Simulation summary

## In3Ga2As2PSb2 in C2
DFT-r2SCAN results
mixing energy relative to In3Ga2As3Sb2 and In3Ga2P3Sb2 in the I-4m2 structure: 1.529 meV/atom